DFT-PBEsol predicts that a Zn-for-Al substitution (5-fold site) in Al₂Cu₃CoTi₂ in Pm, No. 6 (site fraction 1/8) has a DOS within ~0.4 eV of EF of 0.700 states/eV per atom.

DFT-r2SCAN predicts that a Li-for-Cu substitution in potassium copper fluoride in Pm3̄m, No. 221 (site fraction 1/7) has an energy of substitution of -2.67 eV.

r²SCAN+rVV10 predicts that W substituting for V (4-fold site) in MgV4O10 in P-1 (1 in 8) has a total spin magnetic moment of the cell of 5 μ_B and a largest single-site spin moment (m_max) of 1.174 μ_B.

DFT-HSE06 predicts that Pb₂AlTi₅ (101) in I4/mcm, No. 140 (slab thickness = 11.6 Å) has a calculated band gap of 0.00 eV.

DFT-PBEsol gives Mn at a substitutional site in bcc iron in Im3̄m, No. 229 (site fraction 1/32) a DOS within ~0.4 eV of EF of 0.960 states/eV per atom, a near-EF spin polarization of 36.38 %, a total spin magnetic moment of the cell of 66.29 μ_B and a largest single-site spin moment (m_max) of 2.252 μ_B.

DFT-r2SCAN gives the (10-10) surface of CoNiGe in P-62m (5.7 Å film) an E_surf of 1.57 J/m².

DFT-r2SCAN gives a Ni-for-Cu substitution in CuIrBa₂O₆ in Fm3̄m, No. 225 (site fraction 1/4) (remark: doubtful) an energy of substitution of -1.32 eV.

r²SCAN+D3(BJ) predicts that Mg₂Ca₇SN₅ in P1, No. 1 (two widely spaced dopants) (remark: doubtful: the cells may differ in a second way, such as a distortion that only some of them made, so their differences needn't come from the stated change) has an energy change ΔE on forming the pair from isolated defects of 0.437 eV.